First-principles data

PbFBr, nanosheet, in the unit cell of PbFI | r²SCAN | calculated energy gap 3.40 eV
W3Ni4 (space group I4/mmm) | OFR2 | calculated energy gap 0.00 eV
HfTi2Se6 (space group P-31m), P-31m ordering, 67% unlike pairs | HSE06+D3(BJ) (remark: doubtful) | calculated energy gap 0.36 eV
Co12PdRu3 (space group P-6m2) | GGA-PBEsol | calculated energy gap 0.00 eV
Pd2Ni (space group I4/mmm), ↑↓↑↓ spin stacking of (101) planes | HSE | calculated energy gap 0.00 eV
LiH2OCl (space group Pmma) | WC | calculated energy gap 5.41 eV
anti-K2NiF4-type K4OBr2 | r²SCAN | calculated energy gap 1.39 eV
Hg2Zn5S7 (space group I-4m2), -3% (001) biaxial strain, out-of-plane dimension fixed | r²SCAN | calculated energy gap 1.22 eV
Ti6In2N (space group P-3m1), at 4.5 GPa | LDA | calculated energy gap 0.00 eV
Ag2InCl5 (space group Cmcm) | HSE | calculated energy gap 2.55 eV
CrFe5Zn2 (space group I4/mmm) | v2-sregTM (remark: doubtful) | calculated energy gap 0.00 eV
K2SnF6 (space group P-31m) | HSE12s | calculated energy gap 8.43 eV